DFT results

Mg single atom on suspended monolayer h-BN containing a four-atom vacancy cluster (B + 3 nearest neighbours) / RPBE on r2SCAN+rVV10 geometries (remark: not checked against measurements; assumes that the spin changes freely) / permeation barrier across the sheet, referenced to the landing site: 1.05 eV
one Cr atom on free-standing pristine monolayer InSe / r2SCAN+rVV10 (remark: not checked against measurements; the top is a crossing of two electronic states) / permeation barrier across the sheet, referenced to the landing site: 0.70 eV / cross-layer diffusion barrier from the global-minimum site: 0.87 eV
one molybdenum atom on an unsupported 1T-PtSe2 monolayer with two selenium vacancies, one on each side, at the closest possible distance / HSE06+rVV10 on r2SCAN+rVV10 geometries (remark: not checked against measurements; may not be converged; a trap on the path costs more to leave; leaving the opening costs more) / permeation barrier across the sheet, referenced to the landing site: 0.93 eV
lone Ni adatom on a suspended 1H-MoS2 sheet, one layer thick, with a 21.8° tilt boundary of pentagons and heptagons with S-S bonds / rev-vdW-DF2 on r2SCAN+rVV10 geometries (remark: not checked against measurements; a trap on the path costs more to leave; leaving the opening costs more) / permeation barrier across the sheet, referenced to the landing site: 0.42 eV